MACE-MPA-0 (machine-learned potential) predicts that Zn6S2Se3Te [Pm] has a K0 of 55 GPa. PET-OMat-S (machine-learned potential) predicts that ordered Sn0.4Ge0.6 [Cm] has a K0 of 47 GPa. PBEsol+D3(BJ) gives ordered InP0.5Sb0.5 [P-4m2] a K0 of 58 GPa. PET-OMAD-S (machine-learned potential) predicts that PdPtSi2 [Pmc21] has a K0 of 171 GPa. GGA-PBEsol predicts that ordered Hf0.5Zr0.5N [P4/mmm] has a K0 of 281 GPa. PET-OMat-S (machine-learned potential) predicts that HfSn3C4 [P-43m] has a K0 of 124 GPa. PET-MAD-S 1.6 (machine-learned potential) gives Sn2CuAu [P-3m1] a K0 of 82 GPa. MACE-MPA-0 (machine-learned potential) predicts that GeSb2Se2Te2 [R-3m] has a K0 of 44 GPa. MACE-MPA-0 (machine-learned potential) predicts that simple cubic germanium has a K0 of 63 GPa. In the lab, Ge (phase not stated) shows a bulk modulus of 77 GPa (powder, from equation-of-state fit, energy-dispersive X-ray diffraction). MACE-MPA-0 (machine-learned potential) predicts that Cd2SiGeO6 [R-3] has a K0 of 202 GPa. GGA-PBE predicts that VInO3 [R32] has a K0 of 177 GPa. PET-OMat-S (machine-learned potential) predicts that CoFeCeP2 [I-4m2] has a K0 of 111 GPa. r²SCAN gives ordered Na0.5Li0.5Cl [P4/mmm] a K0 of 32 GPa. PW91 predicts that InGaNSb [R3m] has a K0 of 60 GPa. MACE-MPA-0 (machine-learned potential) gives NiPdGeSi [Pmn21] a K0 of 138 GPa. MACE-MPA-0 (machine-learned potential) predicts that ordered YAl0.5Ga0.5O3 [R3] has a K0 of 121 GPa. SevenNet-0 (machine-learned potential) predicts that MoW2Nb2 [I4/mmm] has a K0 of 244 GPa. PET-OMat-S (machine-learned potential) gives EuAl3Ga [I4mm] a K0 of 61 GPa. SevenNet-l3i5+D3(BJ) (machine-learned potential) predicts that Ga4InAlN6 [Cm] has a K0 of 173 GPa. PET-OMAD-S (machine-learned potential) predicts that CuAu-ordered Ga2AsP [P-4m2] has a K0 of 71 GPa. SevenNet-l3i5 (machine-learned potential) gives ordered ScAl0.75Ga0.25O3 [R3] a K0 of 193 GPa. PET-OMat-S (machine-learned potential) gives Hf5Nb3C8 [P4/mmm] a K0 of 251 GPa. SevenNet-l3i5 (machine-learned potential) gives Th4AsP3Te4 [I-42m] a K0 of 73 GPa. PET-OMAD-S (machine-learned potential) gives Sc4AlN5 [Immm] a K0 of 210 GPa. PET-OMat-S (machine-learned potential) predicts that ordered ReSi0.5Ge0.5 [P21] has a K0 of 215 GPa. SevenNet-0 (machine-learned potential) gives Hf2NbZr2N5 [C2/m] a K0 of 290 GPa. DFT-LDA gives ordered LiBa0.5Ca0.5H3 [Fm-3m] a K0 of 50 GPa. GGA-PBEsol predicts that ordered ZnTe0.25S0.5Se0.25 [Pm] has a K0 of 65 GPa. DFT-LDA gives GaBP2 [R3m] a K0 of 117 GPa. PET-OMat-S (machine-learned potential) gives Ta2VC3 [I4/mmm] a K0 of 304 GPa. GGA-PBEsol predicts that Ga4Al2P5As [Cm] has a K0 of 83 GPa. PET-OMat-S+D3(BJ) (machine-learned potential) gives In3GaSe3S [Pm] a K0 of 30 GPa.